Calculated properties

1. GdCuOS [#129]: DFT (r2SCAN) dNN(Gd–O) 2.26 Å, dNN(Cu–S) 2.39 Å
2. Cs4AuBr3 [#65]: r2SCAN+rVV10 conduction-band density-of-states effective mass 1.3 m₀, effective density of states in the conduction band at 300 K 3.8e+19 cm⁻³, energy of the next conduction band above the lowest one 0.40 eV, mh 4.8 m₀, m*_DOS,h 5.7 m₀, Nv at 300 K 3.4e+20 cm⁻³
3. RbGd2CuS4 [#63]: DFT (r2SCAN) electron m* (∥ a) 0.39 m₀, effective mass of electrons along the crystallographic b axis 1.1 m₀, electron effective mass along [001] 2.9 m₀
4. Cd3Se2S [#9]: r2SCAN+rVV10 electric field gradient Vzz at S 0.48 ×10²¹ V/m², EFG asymmetry (S) 0.31, abs(CQ) for S 0.797 MHz, frequency of the uppermost S NQR line 0.405 MHz
5. Bi2ZnFeO6 [#99]: r2SCAN+U electric field gradient Vzz at Bi -20.1 ×10²¹ V/m², EFG asymmetry (Bi) 0.36, abs(CQ) for Bi 205 MHz, frequency of the uppermost Bi NQR line 33.8 MHz, electric field gradient Vzz at Zn -4.81 ×10²¹ V/m², EFG asymmetry (Zn) 0.00
6. MgPdPt [#6]: DFT (r2SCAN) mean Mg Bader volume 5.2 Å³, mean Pd Bader volume 19.4 Å³, mean Pt Bader volume 21.2 Å³
7. NpSi [#62]: DFT (r2SCAN) ratio of absorption cross-section to particle volume for a small sphere suspended in water at wavelengths of 400 to 700 nm 12 μm²/μm³, ratio of absorption cross-section to particle volume for a small sphere suspended in water at wavelengths of 700 to 1350 nm 5.5 μm²/μm³
8. SrNiIr [Imma]: DFT (r2SCAN) net magnetic moment μ 0.11 μB/atom